Simulation summary

r²SCAN gives Al2NbO8Ta in Immm, No. 71 a volumetric mass density of 6.113 g/cc, a nearest-neighbor distance averaged over all atoms of 1.938 Å, a unit cell dimension a of 5.978 Å, a lattice parameter b of 6.381 Å, a c of 6.492 Å and a mean Al-site bond distance (CN = 6) of 1.932 Å.